DFT results

calcium aluminum telluride (CaAl₂Te₄) (P4/nbm, No. 125)
functional: HSEsol
computed band gap Eg: 1.97 eV